First-principles data

| crystal | case | functional | nearest-neighbour Pt–C distance, charge state +1 [Å] | off-center distance of the Pt dopant, charge state +1 [Å] | nearest-neighbour Pt–C distance, charge state 0 [Å] | off-center distance of the Pt dopant, charge state 0 [Å] | nearest-neighbour Pt–C distance, charge state -1 [Å] | off-center distance of the Pt dopant, charge state -1 [Å] |
|---|---|---|---|---|---|---|---|---|
| 4H-silicon carbide | Pt dopant on a Si site, Wyckoff 2b site, 4-fold coordinated by C, mean neighbour distance 1.89 Å | DFT-r2SCAN | 2.03 | 0.04 | 2.04 | 0.02 | 2.09 | 0.01 |